Simulation summary

Q: What does DD-PBE0 on HSE06 geometries give for the Pd(Al) defect in aluminum nitride (AlN) (charge -2, spin 1/2, about Cs symmetry, nucleus: N with 3 Al at 1.79 to 1.82 Å and 1 Pd at 2.20 Å, 2.2 Å from the atom with the most spin, mean of 2 alike)?
A: The isotropic ¹⁴N hfcc is 3.78 MHz, the axial part b of the ¹⁴N hyperfine interaction (A∥ = a_iso + 2b) is 2.70 MHz, the ¹⁴N quadrupole coupling constant e²qQ/h is 0.94 MHz and the Voronoi atomic spin population ρ is 0.049 electrons.

Task: estimate the r²SCAN on HSE06 geometries result for Cd on Ga's site next to Zn on Ga's site in wurtzite GaN in P63mc (charge 0, spin 1, about C1 symmetry, nucleus: N with 3 Ga at 1.94 to 1.95 Å and 1 Cd at 2.23 Å, 3.57 Å from the atom with the most spin) (remark: in a test radical the isotropic part was over 25% off the all-electron value).
Answer: isotropic ¹⁴N hfcc 9.00 MHz and axial part b of the ¹⁴N hyperfine interaction (A∥ = a_iso + 2b) 6.53 MHz